Task: estimate the PBEsol result for a neutral palladium-site vacancy (site 1 of 2) in Pd3NiS4 [P42/m] (32 atoms per supercell).
Answer: calculated gap between filled and empty levels 0.000 eV

Task: estimate the HSE06 result for In2Al5As6Sb [R3m].
Answer: calculated gap between filled and empty levels 0.483 eV

Q: What does HSE06 give for a neutral hydrogen interstitial defect in LuPdAs [P31m] (27 atoms per supercell)?
A: The calculated gap between filled and empty levels is 0.000 eV.

Q: What does HSE06 give for Ba4CoTaO8 [Cmmm]?
A: The calculated gap between filled and empty levels is 2.816 eV and the largest spin moment on one atom is 3.115 μB.